AlBO4Zn (space group No. 82), (001) biaxial strain, ε = +0.8%; r2SCAN; strain along the (001) plane normal -1.042 %
LiPbSb (space group No. 129); PBEsol (remark: doubtful); lattice thermal conductivity at 300 K, averaged over x, y and z 0.960 W/mK; 300 K lattice thermal conductivity (LTC) transverse to the c axis 0.989 W/mK; direction-averaged lattice contribution to the thermal conductivity at 300 K with every element isotopically pure 0.972 W/mK
LaMg4Ge3 (space group P4/mmm); vdW-DF-C09; V/N 22 Å³ per atom
Mg4SeTe3 (space group I-42m), -1.6% biaxial strain in the (001) plane; GW (G0W0@PBE); calculated energy gap 3.5 eV
CaYPt2 (space group P4/mmm), +1.5% uniaxial strain along [001], other dimensions held; PBEsol; lowest q = 0 optical phonon frequency ν_opt (minus sign if imaginary) 71.79 cm-1
CaSn2 (space group No. 164), +3% uniaxial strain parallel to [11-20]; r2SCAN; lowest q = 0 optical phonon frequency ν_opt (minus sign if imaginary) 127.2 cm-1
CuGaMg4 (space group No. 97), (100) biaxial strain, ε = -1.5%; PBEsol (remark: doubtful); strain energy Es 1.523 meV per atom
Mg2Sc2Pt4B (space group I4/mmm); LDA (remark: doubtful: it includes the strain energy of another functional's geometry); formation energy per atom -0.8 eV per atom
Ba6S3Se5Zr (space group No. 42); PBEsol; longitudinal wave velocity of the polycrystalline aggregate 3.926 km s⁻¹; vt (polycrystal) 2.231 km s⁻¹; elastic Debye temperature θD 227.6 K
zinc oxide (space group No. 216); HISS; calculated minimum direct energy gap 3.348 eV [lab value: band gap 3.27 eV (zinc blende)]
Al2CuSc3 (space group No. 123); r2SCAN; V/N 19 Å³ per atom
scheelite-type strontium molybdate, +1.5% (001) biaxial strain, out-of-plane dimension fixed; sX-LDA; calculated minimum direct energy gap 5.042 eV